First-principles data

PBEsol+D3(BJ) predicts that Ca4Bi2S [Fmmm] (remark: doubtful) has a mean electron effective mass of 0.31 m_e.

DFT-PBE predicts that HfSnGe2Si2N8 [Pm] has a mean electron effective mass of 0.31 m_e.

DFT-PBEsol gives Ca3As2O8 [R-3m] a mean electron effective mass of 0.43 m_e.

PBE+D3(BJ) gives an ultrathin sheet of ordered Hf0.5Zr0.5Se2 [P2_1/m] (thickness 1 layer) (remark: doubtful) a mean electron effective mass of 0.35 m_e.

DFT-r2SCAN gives SnWO5 [Pmc2_1] a mean electron effective mass of 1.49 m_e.

DFT (LDA) gives MgCd2Zn3O6 [R3] a mean electron effective mass of 0.13 m_e.

PBEsol+D3(BJ) predicts that a sheet of GeAsSe [Pnna] (1 layer) has a mean electron effective mass of 0.54 m_e.

DFT-PBEsol gives B4P3N [P6_3mc] a mean electron effective mass of 0.39 m_e.